Within r2SCAN and r2SCAN+rVV10, TlHoTe2 (R-3m) is found to have a static dielectric constant of 20.
Within r2SCAN+SOC, electrons in the conduction band of Ba$_2$ZrTiN$_4$ (P4mm) (remark: The undoped crystal's own electrons and holes change the coefficient by 10 μV/K or more up to 10¹⁸ per cm³ at 900 K, and the second set's often at heavier doping and lower temperature too. Those values hang on the gap, and on giving electrons and holes the same relaxation time. r2SCAN usually makes a gap too narrow. HSE06 gives these bands a gap of 1.86 eV) is found to have a Seebeck coefficient at 300 K (doping 1e+18 per cm³) of -463 μV/K, a Seebeck coefficient at 300 K (doping 1e+19 per cm³) of -265 μV/K and a Seebeck coefficient at 300 K (doping 1e+20 per cm³) of -79 μV/K.
Within r2SCAN, Li$_4$P$_2$O$_8$·4H$_2$O (P2$_1$/c) (remark: has imaginary modes) is found to have an electronic permittivity of 2.28, a refractive index of 1.51, a birefringence of 0.050, a reflectance below the gap of 0.041, an electronic polarisability of 17.3 Å³ per formula unit and a highest polar longitudinal frequency of 3710 cm-1.
cubic CaF$_2$ was studied in r2SCAN, where its rms displacement along one axis at 298 K (Ca) equals 0.079 Å and its rms displacement along one axis at 298 K (F) equals 0.094 Å.
Ca3(BH4)3(BO3) (Cmc21) was studied in r2SCAN, where its electron Frohlich coupling equals 3.72, its electron polaron binding equals 196 meV, its electron polaron mass equals 2.2 m_e, its hole Frohlich coupling equals 6.39 and its mean longitudinal polar phonon equals 50 meV.
Ba$_4$Si$_2$Te$_5$Se$_3$ (P1) was studied in r2SCAN+SOC, where its undoped Seebeck coefficient (best conducting, 900 K) equals 392 μV/K, its undoped Seebeck coefficient (second, 900 K) equals -805 μV/K and its undoped Seebeck coefficient (third, 900 K) equals 460 μV/K.
Within r2SCAN, Ba2PbO3 (P-1) (at 300 K) is found to have a frequency below which heat is carried (50%) of 31 cm-1 and a frequency below which heat is carried (90%) of 120 cm-1.
Sc$_5$GeS$_4$ (I4/m) was studied in r2SCAN, where its plasma energy equals 4.8 eV, its root mean square Fermi speed equals 0.62 ×10⁶ m/s, its states of both spins at Fermi level equals 0.43 per eV per atom, its electron phonon coupling lambda equals 0.40, its transport electron phonon coupling equals 0.52 and its phonon energy below which half of the transport coupling lies equals 21 meV.